{"formula": "a-GaZnO (Ga:Zn = 1:1)", "case": "O atom (bonded to 3 Ga; 3.51 Å from the defect) at interstitial H (charge -1; as H on metal; nearest metals Zn at 1.6 Å, Ga at 2.2 Å, Ga at 2.4 Å, Ga at 2.9 Å and Ga at 3.0 Å)", "xc": "HSE06 on r²SCAN geometries", "remark": "such values missed their lab check; a learned potential made the glass; usually not the lowest form at this charge", "oxygen-17 quadrupolar coupling C_Q [MHz]": 4.29}
{"formula": "amorphous 4:1:1 indium-gallium-zinc oxide", "case": "O atom (of a hydroxyl; neighbours Zn at 2.08 Å (which has 4 O), In at 2.17 Å (5 O), In at 2.31 Å (5 O); H at 1.009 Å; 1.01 Å from the defect) at interstitial H (charge +1; as a hydroxyl; nearest metals Zn at 2.4 Å, In at 2.5 Å, In at 2.6 Å, In at 2.7 Å and In at 2.7 Å)", "xc": "HSE06 on r²SCAN geometries", "remark": "such values missed their lab check; a learned potential made the glass", "oxygen-17 quadrupolar coupling C_Q [MHz]": -3.41, "asymmetry parameter η of the electric field gradient tensor": 0.78}
{"formula": "a-InZnO (In:Zn = 1:1)", "case": "O atom (bonded to 3 In and 1 Zn at 1.93 to 2.48 Å), sample 1, generated by quenching, no defect introduced", "xc": "r²SCAN with semicore states", "remark": "such values missed their lab check; a learned potential made the glass", "oxygen-17 quadrupolar coupling C_Q [MHz]": -2.06}
{"formula": "amorphous 3:1:2 indium-gallium-zinc oxide", "case": "O atom (bonded to 2 In, 1 Ga and 1 Zn at 1.88 to 2.16 Å), sample 2, generated by quenching, no defect introduced", "xc": "HSE06 on r²SCAN geometries", "remark": "such values missed their lab check; a learned potential made the glass", "oxygen-17 quadrupolar coupling C_Q [MHz]": 3.04}
{"formula": "amorphous In-Ga oxide (In:Ga = 1:5)", "case": "O atom (bonded to 2 In and 1 Ga at 1.81 to 2.14 Å), defect-free, quenched sample 2", "xc": "r²SCAN with semicore states", "remark": "such values missed their lab check; a learned potential made the glass", "oxygen-17 quadrupolar coupling C_Q [MHz]": 5.05}
{"formula": "non-crystalline InGaZnO₄ formed by cooling at 270 kelvin per picosecond", "case": "O atom (bonded to 1 In and 2 Ga; 3.32 Å from the defect) at an O vacancy (charge +2; the missing O was bonded to 3 In; nearest metals In at 2.3 Å, In at 2.5 Å, In at 2.7 Å, In at 3.2 Å and Ga at 3.5 Å)", "xc": "HSE06 on r²SCAN geometries", "remark": "such values missed their lab check; a learned potential made the glass", "oxygen-17 quadrupolar coupling C_Q [MHz]": 6.95}
{"formula": "amorphous 1:4:1 indium-gallium-zinc oxide", "case": "O atom (bonded to 2 Ga and 1 Zn at 1.84 to 1.91 Å), sample 1, generated by quenching, no defect introduced", "xc": "HSE06 on r²SCAN geometries", "remark": "such values missed their lab check; a learned potential made the glass", "oxygen-17 quadrupolar coupling C_Q [MHz]": 5.25}
{"formula": "amorphous 1:3:2 indium-gallium-zinc oxide", "case": "O atom (bonded to 2 In and 1 Zn at 2.05 to 2.22 Å), sample 7, generated by quenching, no defect introduced", "xc": "HSE06 on r²SCAN geometries", "remark": "such values missed their lab check; a learned potential made the glass", "oxygen-17 quadrupolar coupling C_Q [MHz]": 5.49}